Simulation summary

Compound	Space group	Case	Functional	Remark	Result
adatom of Zr on free-standing monolayer ZrNCl (β)	-	-	r2SCAN+rVV10+SOC	a shallow level, mostly set by the cell's size; depends on the cell's size; the same atoms are lower as another defect; such values missed their lab check	trap level Et − Ev (+/0) 1.80 eV; donor ionization energy (+/0) 0.39 eV; ε(+1/0) vs. vacuum -5.14 eV
rhombohedral perovskite AlLaO3	-	magnesium dopant on an aluminum site neighboring a nitrogen dopant on an oxygen site, ground-state structure at each charge state q	DD-r2SCAN	not checked against measurements	trap level Et − Ev (4+/3+) 0.37 eV
one Y interstitial in phosphorus-doped silica glass with one P per eight Si	-	mean over the most stable site of each cell	r2SCAN+rVV10 on r2SCAN geometries	not checked against measurements; the glass is a bond-switching model	trap level Et − Ev (3+/+) 1.49 eV; trap level Et − Ev (+/0) 4.37 eV
BiSbTe3	P2/m	zinc dopant on a bismuth site, ordered alloy	r2SCAN+rVV10 with HSE06 band edges + a hydrogenic model with r2SCAN's band mass	an unsure finite-size correction; spin-orbit coupling matters here, and is left out; this method missed its lab check	acceptor ionization energy (0/-) 0.00 eV; trap depth Ec − Et (0/-) 0.60 eV
monoclinic ZrO2	P21/c	As on O's site, on the O site with 3 Zr neighbours at a mean 2.09 Å, net spin 1 μB at charge +6 and 0 μB at charge +5, in a metastable form at charge +6	DFT-HSE06	it has rearranged away from the named sites; one charge is never the lowest (negative U); an unsure charge correction; the host itself traps this carrier about as well	trap level Et − Ev (6+/5+) 0.02 eV; trap depth Ec − Et (6+/5+) 5.27 eV
CuAu-I ordered In0.5Ga0.5As	-	copper dopant on a gallium site, N↑ − N↓ equivalent to 1 μB at q = -1 and 0 μB at q = -2	HISS	this method missed its lab check	trap level Et − Ev (-/2-) 0.53 eV; trap depth Ec − Et (-/2-) 0.42 eV
C	Fd-3m	W on C's site, net spin 1 μB at charge +1 and 2 μB at charge 0	HISS	this method missed its lab check	trap level Et − Ev (+/0) 1.57 eV; donor ionization energy (+/0) 4.45 eV
F on As's site in free-standing monolayer arsenene (buckled honeycomb)	-	-	DFT-HSE06	the same atoms are lower as another defect; such values missed their lab check	acceptor ionization energy (0/-) 1.80 eV; trap depth Ec − Et (0/-) 0.47 eV; ε(0/-1) vs. vacuum -4.06 eV
Aurivillius-phase Ta2Bi2SrO9	Cmc21	gold dopant on a bismuth site	r2SCAN with HSE06 band edges	spin-orbit coupling matters here, and is left out; less sure for a partly filled d or f shell; the host's gap is unsure	trap level Et − Ev (0/2-) 2.57 eV; trap depth Ec − Et (0/2-) 1.20 eV
ZrSiO4	I41/amd	silicon vacancy, total spin moment of 0 μB in the -2 charge state and 1 μB in the -3 charge state, with a metastable structure in the -2 charge state	DD-r2SCAN	one charge is never the lowest (negative U)	trap level Et − Ev (2-/3-) 2.53 eV; trap depth Ec − Et (2-/3-) 5.15 eV
Ta on Hf's site beside a vacancy of S in free-standing monolayer 1T-HfS2	-	-	dielectric-dependent range-separated hybrid r2SCAN	such values missed their lab check	trap level Et − Ev (2+/+) 1.66 eV; trap depth Ec − Et (2+/+) 1.40 eV; ε(+2/+1) vs. vacuum -5.84 eV; trap level Et − Ev (+/0) 2.14 eV; donor ionization energy (+/0) 0.91 eV; ε(+1/0) vs. vacuum -5.35 eV
ordered Hf0.5Zr0.5O2	P-1	cerium dopant on a zirconium site, ordered alloy	r2SCAN with HSE06 band edges	less sure for a partly filled d or f shell; the host's gap may be too narrow; not checked against measurements	acceptor ionization energy (0/-) 3.76 eV; trap depth Ec − Et (0/-) 1.62 eV
zinc-blende BN	-	niobium dopant on a boron site	r2SCAN with HSE06 band edges	less sure for a partly filled d or f shell; the host's gap may be too narrow	trap level Et − Ev (+/0) 3.53 eV; donor ionization energy (+/0) 2.26 eV
InGaZnO4	P2/m	Li on Zn's site next to Si on Ga's site, with its cations ordered, net spin 1 μB at charge +1 and 0 μB at charge 0	HISS	this method missed its lab check	trap level Et − Ev (+/0) 0.98 eV; donor ionization energy (+/0) 3.07 eV
α-Al2O3	R-3c	gallium dopant on an aluminum site neighboring a silicon dopant on an aluminum site, ground-state structure at each charge state q	DD-r2SCAN	its two charges lie on unlike sites or axes; not checked against measurements	trap level Et − Ev (+/-) 8.49 eV; rate of change with pressure of ET − EV for the (+1/-1) level 34 meV/GPa; pressure coefficient of the energy separation from the (+1/-1) level up to the CBM 16 meV/GPa
Al8SbAs7	F-43m	Pb on Al's site, an ordered alloy, on the 16e site with 4 As neighbours at a mean 2.48 Å	DFT-HSE06	spin-orbit coupling matters here, and is left out; a charge may not be stable; this method missed its lab check	acceptor ionization energy (0/-) 1.63 eV; trap depth Ec − Et (0/-) 0.04 eV
cubic Y2O3	Ia-3	scandium dopant on an yttrium site, Y site surrounded by 6 O atoms averaging 2.28 Å away, m_tot(q = +1) = 1 μB, m_tot(q = 0) = 0 μB	DFT-HSE06	the host itself traps this carrier about as well	trap level Et − Ev (+/0) 0.27 eV; donor ionization energy (+/0) 5.39 eV
Si2CN4	Aea2	chromium dopant on a silicon site	DD-RSH-CAM	less sure for a partly filled d or f shell; a charge may not be stable; the carriers may be the host's own; this method missed its lab check	trap level Et − Ev (2+/+) 0.21 eV; trap depth Ec − Et (2+/+) 7.25 eV; trap level Et − Ev (2-/4-) 7.42 eV; trap depth Ec − Et (2-/4-) 0.04 eV
diamond cubic Si	Fd-3m	As on Si's site next to Se on Si's site, in its lowest form at each charge	DFT-r2SCAN	-	trap level Et − Ev (+/0) 0.64 eV; rate of change with pressure of ET − EV for the (+1/0) level -8 meV/GPa; pressure coefficient of the energy separation from the (+1/0) level up to the CBM -10 meV/GPa
4H-SiC	P63mc	O on C's site next to Sc on Si's site, in its lowest form at each charge	DFT-HSE06	not checked against measurements	trap level Et − Ev (+/0) 2.49 eV; rate of change with pressure of ET − EV for the (+1/0) level 22 meV/GPa; pressure coefficient of the energy separation from the (+1/0) level up to the CBM -20 meV/GPa
TiZrPb2O6	R3m	iron dopant on a lead site, Wyckoff 3a site, 9-fold coordinated by O, mean neighbour distance 2.77 Å	DFT-HSE06	a lower state may be missing; less sure for a partly filled d or f shell; a charge may not be stable; the host's gap is unsure; this method missed its lab check	trap level Et − Ev (3+/2+) 0.15 eV; trap depth Ec − Et (3+/2+) 3.77 eV; acceptor ionization energy (0/-) 3.21 eV; trap depth Ec − Et (0/-) 0.71 eV
alpha-BeO	-	interstitial platinum	r2SCAN with HSE06 band edges	a lower state may be missing; spin-orbit coupling matters here, and is left out; less sure for a partly filled d or f shell; an unsure finite-size correction; the host's gap may be too narrow	trap level Et − Ev (2-/4-) 8.88 eV; trap depth Ec − Et (2-/4-) 0.68 eV
monoclinic HfO2	P21/c	fluorine dopant on an oxygen site neighboring a zirconium dopant on a hafnium site, ground-state structure at each charge state q	DFT-r2SCAN	its two charges lie on unlike sites or axes; not checked against measurements	trap level Et − Ev (+/0) 4.37 eV; rate of change with pressure of ET − EV for the (+1/0) level 19 meV/GPa; pressure coefficient of the energy separation from the (+1/0) level up to the CBM -14 meV/GPa
cubic perovskite TiSrO3	-	beryllium dopant on a titanium site	DD-RSH-CAM	-	trap level Et − Ev (2+/+) 1.60 eV; trap depth Ec − Et (2+/+) 2.67 eV; trap level Et − Ev (+/2-) 1.61 eV; trap depth Ec − Et (+/2-) 2.66 eV
tetragonal TiPbO3	-	strontium dopant on a titanium site	DFT-HSE06	the host's gap is unsure	trap level Et − Ev (0/2-) 0.33 eV; trap depth Ec − Et (0/2-) 2.78 eV
Ca on W's site in free-standing monolayer 2H-WSe2	-	-	r2SCAN+rVV10+SOC	such values missed their lab check	trap level Et − Ev (+/0) -0.27 eV; donor ionization energy (+/0) 1.69 eV; ε(+1/0) vs. vacuum -5.36 eV; acceptor ionization energy (0/-) 0.59 eV; trap depth Ec − Et (0/-) 0.83 eV; ε(0/-1) vs. vacuum -4.50 eV
zinc-blende CdS	F-43m	Bi on S's site	r2SCAN with HSE06 band edges	spin-orbit coupling matters here, and is left out; a charge may not be stable; an unsure finite-size correction; this method missed its lab check	trap level Et − Ev (5+/3+) 0.01 eV; trap depth Ec − Et (5+/3+) 2.10 eV; trap level Et − Ev (3+/2+) 0.29 eV; trap depth Ec − Et (3+/2+) 1.82 eV
cristobalite-like GeSe2	I-42d	platinum dopant on a germanium site	r2SCAN+rVV10 with HSE06 band edges	spin-orbit coupling matters here, and is left out; less sure for a partly filled d or f shell; a charge may not be stable; an unsure finite-size correction	trap level Et − Ev (3-/4-) 2.34 eV; trap depth Ec − Et (3-/4-) 0.04 eV
alpha-AlF3	R-3c	Er on Al's site	DD-RSH-CAM	the host's gap may be too wide; 4f levels left out	trap level Et − Ev (+/0) 3.35 eV; donor ionization energy (+/0) 12.17 eV
ordered Ga0.75Al0.25P	P-43m	strontium dopant on a gallium site, ordered alloy	DD-RSH-CAM	this method missed its lab check	acceptor ionization energy (0/-) 0.70 eV; trap depth Ec − Et (0/-) 1.67 eV
tetragonal rutile SnO2	-	magnesium dopant on a tin site, N↑ − N↓ equivalent to 3 μB at q = +1 and 2 μB at q = 0	DFT-HSE06	the same atoms are lower as another defect; the spin is unsure	trap level Et − Ev (+/0) 0.42 eV; donor ionization energy (+/0) 2.44 eV
ordered In0.75Al0.25As	P-43m	niobium dopant on an indium site, ordered alloy	r2SCAN+rVV10 with HSE06 band edges	spin-orbit coupling matters here, and is left out; less sure for a partly filled d or f shell; a charge may not be stable	trap level Et − Ev (2+/+) 0.15 eV; trap depth Ec − Et (2+/+) 0.89 eV